Within r²SCAN, a P vacancy near the interface of pseudomorphic In0.5Ga0.5P on GaAs(001) (6.3 Å into the In0.5Ga0.5P from interface 1, at a site bonded to 2 Ga + 2 In) (remark: one site in one model; shallow levels aren't counted) is found to have a q(E_F = E_VBM), GaAs of 1 e and a q(E_F = E_CBM), GaAs of -1 e.